First-principles data

At the r²SCAN level, NdZn2Ge2(114) [I4/mmm, No. 139] shows a work function of 3.7 eV.
According to r²SCAN, the (20-1) surface of Mg2RhSi2 [C2/m] has a work function of 3.4 eV.
According to r²SCAN, WOs2Al3Ge2(111) [P4/mmm, No. 123] has a work function of 4.7 eV.
According to r²SCAN, Fe5CoB2(210) [Pmn2_1, No. 31] has a work function of 4.2 eV.